Simulation summary

InGaZnO4 in P2/m, Pt on Ga's site, Ga and Zn ordered in rows, charge 0, spin 1/2, about Cs symmetry, nucleus: Zn with 4 O at 1.98 to 2.01 Å, 3.11 Å from the atom with the most spin, mean of 2 alike / HSE06 (remark: the isotropic part lacks core polarization) / principal ⁶⁷Zn hyperfine value (smallest in size): -4.87 MHz / principal ⁶⁷Zn hyperfine value (middle in size): -5.31 MHz / principal ⁶⁷Zn hyperfine value (largest in size): -7.46 MHz
B4 ZnO, complex of a Mg dopant on a Zn site and a Zn vacancy, charge 0, spin 1, about C1 symmetry, nucleus: Zn with 4 O at 1.93 to 2.01 Å, 3.97 Å from the atom with the most spin / HSE06 (remark: the isotropic part lacks core polarization) / principal ⁶⁷Zn hyperfine value (smallest in size): -6.89 MHz / principal ⁶⁷Zn hyperfine value (middle in size): -9.96 MHz / principal ⁶⁷Zn hyperfine value (largest in size): -10.3 MHz